Computed values

CoAl$_2$Cr$_3$S$_8$ (R3m, #160)
functional: r²SCAN
B/G ratio: 2.08
longitudinal acoustic velocity: 6.66 km s⁻¹
shear wave velocity: 3.61 km s⁻¹
average sound velocity: 4.02 km s⁻¹
Debye temp.: 461 K
minimum phonon thermal conductivity: 1.1 W/m·K